Computed values

At the rev-vdW-DF2//r²SCAN+rVV10 level, the removal of one surface atom as SiH3(g) on Si(110), each top Si atom capped by one H, after adsorption of 9.6 H nm⁻² (1.25 nm² cell) (remark: not checked against measurements; a rebuilt layer, which a real surface needn't reach; an upper bound) shows a minimum removal energy over the sites sampled, any ligands coming from the surface of 3.27 eV.
According to r²SCAN+rVV10, the removal of one surface atom as SiF4(g) on (101)-oriented α-cristobalite SiO2 with a starting surface fluorine density of 4.9 atoms/nm² and HF then adsorbed to 0.6 molecules/nm² (1.63 nm² cell) (remark: not checked against measurements; a rebuilt layer, which a real surface needn't reach; an upper bound) has a minimum removal energy over the sites sampled, any ligands coming from the surface of 5.19 eV.
According to RPBE//r²SCAN+rVV10, the removal of one surface atom as AlF3(g) on bare Al(110) following fluorine adsorption, 13.3 × 10¹⁴ cm⁻² F added (0.90 nm² cell) (remark: not checked against measurements; a rebuilt layer, which a real surface needn't reach; an upper bound) has a minimum removal energy over the sites sampled, any ligands coming from the surface of 1.62 eV.
At the r²SCAN+rVV10 level, the removal of one surface atom as ZrF4(g) on fluorinated monoclinic ZrO2(001) at 7.5 bridging F per square nanometre, following adsorption of 7.5 HF per square nanometre (1.07 nm² cell) (remark: not checked against measurements; a rebuilt layer, which a real surface needn't reach; an upper bound) shows a minimum removal energy over the sites sampled, any ligands coming from the surface of 4.59 eV.
At the HSE06//r²SCAN+rVV10 level, the removal of one surface atom as H2O(g) on initially bare m-HfO2(-111) after adsorption of 10.7 HF/nm² (1.31 nm² cell) (remark: not checked against measurements; a rebuilt layer, which a real surface needn't reach; an upper bound) shows a minimum removal energy over the sites sampled, any ligands coming from the surface of 0.76 eV.
According to RPBE//r²SCAN+rVV10, the removal of one surface atom as CuF(g) on bare Cu(111) following fluorine adsorption, 27.3 × 10¹⁴ cm⁻² F added (0.66 nm² cell) (remark: not checked against measurements; a rebuilt layer, which a real surface needn't reach; an upper bound) has a minimum removal energy over the sites sampled, any ligands coming from the surface of 2.31 eV.
According to RPBE//r²SCAN+rVV10, the removal of one surface atom as GeH2(g) on 2×1-reconstructed Si0.5Ge0.5(100) surface, one H on each dimer atom, after it has adsorbed 2.4 HCl per nm² (1.23 nm² cell) (remark: not checked against measurements; a rebuilt layer, which a real surface needn't reach; an upper bound; one random arrangement of the alloy) has a minimum removal energy over the sites sampled, any ligands coming from the surface of 1.84 eV.
According to RPBE//r²SCAN+rVV10, the removal of one surface atom as ZnF2(g) on rearranged form of amorphous InGaZnO4 with OH, after adsorbing 5.2 HF per nm² (1.16 nm² cell) (remark: not checked against measurements; a rebuilt layer, which a real surface needn't reach; an upper bound; one patch of a glass that a learned potential made) has a minimum removal energy over the sites sampled, any ligands coming from the surface of 1.76 eV.